Calculated properties

Ga2SeTe2 (Imm2), +3% biaxial strain in the (001) plane by MACE-MPA-0 (machine-learned potential) => volume per atom 31.5 Å³ per atom
GaInSc2LuN5 (Imm2) by r2SCAN => ΔEf -1.25 eV/atom
Ba2Au2In (Immm) by PBEsol => volume per atom 29.3 Å³ per atom
IrMo3Zr2 (R-3m) by SevenNet-l3i5 (machine-learned potential) (remark: without LO-TO splitting) => top zone-centre optical mode 263 cm⁻¹
Mg2BaP2O8 (R-3) by HSE06 => calculated VBM–CBM gap 7.47 eV
Zn2RuGa3 (R-3m) by r2SCAN => D(E) averaged from about 0.2 eV below to about 0.2 eV above EF 0.229 states/eV per atom, polarization-averaged intraband plasma energy 4.135 eV, intraband plasma frequency ωp (E ∥ ab) 4.237 eV, c-axis Drude plasma frequency 3.924 eV, ⟨ρλ⟩ (orientational average) 19.58 10⁻¹⁶ Ω m², ρλ perpendicular to the c-axis 18.77 10⁻¹⁶ Ω m²
SnCd2SiAs4 (I-4) by LDA (remark: doubtful: it includes the strain energy of another functional's geometry) => ΔEf -0.08 eV/atom
Pd5Ta (Cmmm), +2.4% biaxial strain parallel to (010) by GAM => volume per atom 16.2 Å³ per atom
SnAlSeS (Ima2) by TM => volume per atom 24.1 Å³ per atom
Cd6S3Se2Te (P3m1) by r2SCAN+rVV10 => directionally averaged hole effective mass (harmonic mean) 0.297 m_e
antiperovskite AlSc3C by TM => volume per atom 18.1 Å³ per atom
BaLa2O4 (Fd-3m) by PBEsol => volume per atom 20.1 Å³ per atom